Computed values

r2SCAN gives tetragonal Cr2Mn3Al (P4/mmm, #123) (5 GPa) a relative change in volume ΔV/V_0 of -1.893 %.
PBEsol predicts that tetragonal MgAuZn2 (P4/mmm, #123) has a DOS within ~0.2 eV of E_F of 0.289 states/eV per atom, a mean Fermi velocity ⟨v_F⟩ of 11.78 10⁵ m/s, a Hill shear modulus of 26.82 GPa, a VRH-averaged elastic modulus E of 73.38 GPa, an elastic modulus C11 of 115.8 GPa and an elastic modulus C12 of 87.93 GPa.
r2SCAN+rVV10 gives orthorhombic CBrN (Pmmn, #59) (remark: doubtful: it relaxed to a cell whose proportions differ from the given one's by over 8%) a mean atomic volume of 21 Å³ per atom.
PET-OMat-S (machine-learned potential) predicts that rhombohedral KRb2TlCl6 (R-3, #148) has a bulk modulus B_0 of 13 GPa.